Simulation summary

Calculations on trigonal HfTaZr in P3m1, no. 156 with r2SCAN (remark: doubtful) yield an E_form of 0.13 eV/atom. Calculations on tetragonal FeSi5 in I4/mcm, no. 140 (-3% biaxial strain in the (001) plane) with CHGNet 0.3.0 (machine-learned potential) yield a strain energy of 11.68 meV/atom and a mean in-plane normal stress in the tension-positive convention of -4.802 GPa.